DFT results

1. Sc5GaN6 (010) [C2/m, no. 12], 9.4 Å film: GGA-PBEsol electron affinity 2.75 eV
2. Ba3Pd2Ga2 [Immm], (100) surface, 8.7 Å film: vdW-DF-cx (remark: doubtful: it includes the strain energy of another functional's geometry) specific surface energy 0.84 J/m²
3. AgAlO2 [P63/mmc], Mo substituting for Ag, 1 in 8: HSE length of lattice vector a 2.891 angstrom, lattice parameter c 12.27 angstrom, doped-site bond distance d_avg, averaged over the 2 nearest neighbours 2.109 angstrom, atomic volume change ΔΩ/Ω0 0.659 %
4. La3Pt2NiIn3 [P-62m]: HSE N(E) within ~0.2 eV of EF 0.665 states/eV per atom
5. CoCu2 [I4/mmm, no. 139]: MEAM (force field) volume per atom 11.7 A^3/atom
6. Pb5Se2Te3 [R-3m]: r²SCAN volume per atom 32.6 A^3/atom
7. GdNiZn [P31m, no. 157], Ag_{Ni} (9-fold site), 1 in 9: HSE (remark: doubtful: it includes the strain energy of another functional's geometry) substitution energy E_sub 0.46 eV
8. Cu9Al2In [Immm, no. 71]: r²SCAN formation energy per atom -0.11 eV per atom
9. CoFCl [P21/m, no. 11]: DFT-LDA net spin moment 1.00 μ_B/atom
10. PtNiAgAl3 [P3m1, no. 156], v_{Pt}⁰, 24-atom cell, from the pure elements: HSE (remark: doubtful: it includes the strain energy of another functional's geometry) defect formation enthalpy ΔHf 1.61 eV
11. Sr6HfO8 [Fm-3m, no. 225], Br_{O} (6-fold site), 12.5% Br: SCAN+rVV10 total spin moment per cell 1 μ_B, highest spin moment of any atom 0.025 μ_B
12. BaMg2S3 [Immm], (010) surface, 10.3 Å film: HSEsol ionization energy 5.59 eV
13. HfMoN [P3m1, no. 156], P_{N}, 1 in 9: HSE (remark: doubtful: it includes the strain energy of another functional's geometry) substitution energy E_sub 0.62 eV
14. HfPdGe [Pnma, no. 62]: r²SCAN+D3(BJ)+SOC volume per atom 16.5 A^3/atom
15. AgPS4 [P-1], neutral S vacancy (site 2 of 4), 36-atom cell, from the pure elements: DFT-LDA (remark: doubtful: it includes the strain energy of another functional's geometry) defect formation enthalpy ΔHf 1.17 eV
16. ScHfRuCo (110) [F-43m, no. 216], 8.9 Å film: vdW-DF3-opt1 theoretical Eg 0.00 eV
17. Ti2MoGe2 [P4/mbm], (101) surface, 12.3 Å film: DFT-LDA N(E) within ~0.2 eV of EF 0.669 states/eV per atom
18. NiCu4, (110)-oriented film, about 8 Å thick ({210} on the underlying cubic axes): HSE N(E) within ~0.2 eV of EF 0.304 states/eV per atom
19. Y4BSe2S [Cmmm, no. 65]: HSE volume per atom 22.3 A^3/atom
20. Hf2InB2 (110) [Cmmm, no. 65], 9.1 Å film: MS0 (remark: doubtful: it includes the strain energy of another functional's geometry) specific surface energy 2.31 J/m²
21. SnSi8C (010) [Cm, no. 8], 5.6 Å film: MVS WF 4.95 eV
22. K4InBrCl4 [Cm]: r²SCAN volume per atom 32.3 A^3/atom
23. CaAg4Zn2 (100) [I4/mmm, no. 139], 10.4 Å film: HISS (remark: doubtful) N(E) within ~0.2 eV of EF 0.364 states/eV per atom
24. RbK3Na2As2 (11-20) [P3m1, no. 156], 13.3 Å film: r²SCAN+rVV10 ionization energy 2.82 eV